DFT results

low-density amorphous structure of InGaZnO4 at 5.53 grams per cubic centimetre, Zn atom (bonded to 3 O; to 4 O without the defect; 3.77 Å from the defect) at interstitial H (charge -1; as a hydroxyl; nearest metals Ga at 2.4 Å, Ga at 2.5 Å, Zn at 2.5 Å, Zn at 2.7 Å and In at 2.9 Å)
functional: LAK on r2SCAN geometries
remark: such values missed their lab check; a learned potential made the glass; metals trap two of the electrons, and in HSE06 such forms are almost never as stable as charge +1; includes a lasting rearrangement of the glass
C_Q (e²qQ/h) of ⁶⁷Zn: 43.9 MHz